DFT results

NbAlSr₂O₆ (Fm-3m), Ga atom occupying an Al lattice site, 1 in 4 by hybrid DFT (HSE06) → computed largest E_g near the Fermi energy 4.588 eV, computed electronic gap between occupied and empty levels 4.588 eV